DFT results

According to DFT (r2SCAN), ordered AlP0.5Sb0.5 (R3m) has a lattice parameter along the a axis of 4.113 Å, a unit-cell parameter c of 20.27 Å, a ρ of 3.467 g/cm3, an average distance from each atom to its closest neighbor of 2.453 Å, a shortest Sb–X distance (X in the first shell) of 2.591 Å and a first-shell Sb bond distance (max.) of 2.659 Å.